Calculated properties

SCAN run on intermetallic TiNiIn [Amm2] (remark: doubtful: it includes the strain energy of another functional's geometry) finished: formation energy per atom = -0.20 eV per atom
MACE-MPA-0 (machine-learned potential) run on intermetallic AuNiBi2 [P-3m1] finished: formation energy per atom = -0.07 eV per atom
PET-OMat-S (machine-learned potential) run on tin zirconium rhenium selenide SnZrReSe6 [P3m1] (remark: doubtful: it includes the strain energy of another functional's geometry) finished: formation energy per atom = -0.51 eV per atom
DFT-PBE run on Cd3ZnSe4 [Cmmm] (remark: doubtful: it includes the strain energy of another functional's geometry) finished: formation energy per atom = -0.44 eV per atom